Calculated properties

hybrid DFT (HSE06) run on α-aluminium oxide, native Al interstitial (Alᵢ), net magnetization 0 μB (q = +3), 1 μB (q = +2) (remark: one charge is never the lowest (negative U); such energies were too low in their lab check) finished: vertical photoionization energy (electron release from charge +2) = 4.30 eV, vertical emission energy if radiative (hole capture at charge +2) = 3.81 eV
DFT (r2SCAN) run on low quartz (silicon dioxide), P–vacancy complex (P_Si–V_Si), net magnetization 0 μB (q = -1), 1 μB (q = -2) (remark: a lower electronic state was found; one charge is never the lowest (negative U); such energies were too low in their lab check) finished: vertical photoionization energy (electron release from charge -2) = 5.27 eV, vertical emission energy if radiative (hole capture at charge -2) = 1.33 eV
hybrid DFT (HSE06) run on monoclinic hafnium dioxide in P2₁/c, monoclinic, Ba–Ta complex (Ba_Hf–Ta_Hf), net magnetization 1 μB (q = -2), 2 μB (q = -3) (remark: the spin is unsure; the pair isn't bound at some charges; such energies were too low in their lab check) finished: vertical photoionization energy (electron release from charge -3) = 0.89 eV
DFT (r2SCAN) run on HfZrO4 in Pc, S on O's site, on the O site with 2 Hf + 2 Zr neighbours at a mean 2.19 Å, net spin 1 μB at charge +5 and 0 μB at charge +4, in a metastable form at charge +5 (remark: it has rearranged away from the named sites; one charge is never the lowest (negative U); an unsure charge correction; one charge would lose its carrier to a band; a lower structure may be missing; the host also self-traps holes; such energies were too low in their lab check) finished: vertical photoionization energy (hole release from charge +5) = 0.36 eV